At the r2SCAN+rVV10 level, monoclinic C₁₂H₁₄N₂O₂S₄ [P2₁/c, monoclinic] shows an electron density of states mass of 3.0 m_e, an effective density of conduction states at 300 K of 1.3e+20 per cm³, a distance to the next conduction band of 0.06 eV, a hole mass of 7.1 m_e, a hole density of states mass of 11 m_e and an effective density of valence states at 300 K of 8.7e+20 per cm³.